First-principles data

1. beta-silicon nitride, Pt_{i} defect, charge -1, spin 1/2, about C3h symmetry, nucleus: Si with 4 N at 1.72 to 1.74 Å, 3.97 Å from the atom with the most spin, mean of 6 alike: r2SCAN on HSE06 geometries (remark: this charge is never the stable one; the isotropic part lacks core polarization) ²⁹Si a_iso 0.07 MHz, axial component b of the ²⁹Si hyperfine tensor (A∥ = a + 2b) -0.35 MHz
2. diamond cubic Si (Fd-3m), Ge on Si's site next to interstitial C, charge +1, spin 1/2, about Cs symmetry, nucleus: Si with 1 C at 1.85 Å, 2 Si at 2.34 Å and 1 Ge at 2.50 Å, 1.85 Å from the atom with the most spin: PBEsol on HSE06 geometries (remark: sensitive to the k-mesh; rough, as it's sensitive to the k-mesh; the isotropic part lacks core polarization) ²⁹Si a_iso 9.10 MHz, axial component b of the ²⁹Si hyperfine tensor (A∥ = a + 2b) 0.60 MHz